gaseous TaF4(NiPr2)⁻, doublet, anion of: (diisopropylamido)tetrafluorotantalum; ωB97X-D3(BJ); largest angle subtended at Ta by F and N 110 deg